DFT results

1. BiTiS2 in P3m1: r²SCAN+rVV10 distance between the nearest titanium and sulfur atoms 2.43 Å, distance between the nearest bismuth and sulfur atoms 2.71 Å
2. ThIrGa in P-62m: DFT-r2SCAN distance between the nearest iridium and gallium atoms 2.65 Å, distance between the nearest thorium and iridium atoms 2.98 Å
3. Pd₃Au₄Zn in #12: DFT-r2SCAN distance between the nearest gold and zinc atoms 2.75 Å, distance between the nearest palladium and gold atoms 2.78 Å
4. Ac2TiN3H in Immm: DFT-r2SCAN distance between the nearest titanium and hydrogen atoms 1.92 Å, distance between the nearest titanium and nitrogen atoms 2.03 Å, distance between the nearest actinium and nitrogen atoms 2.66 Å